{"formula": "(V_O + N) near the interface of amorphous SiO2 with overlying monoclinic HfO2(001)", "case": "z = 0.6 Å into amorphous SiO2, with z = 0 at interface 1", "xc": "TASK", "remark": "one site in one model; shallow levels aren't counted; the defect moves or rebonds away from this site; includes a wider rearrangement of the stack; a more oxidized form may be more stable; its depth differs with its charge", "q_stable at E_F = E_VBM of monoclinic HfO2 [e]": 3, "equilibrium charge state q for E_F at the monoclinic HfO2 CBM [e]": -1}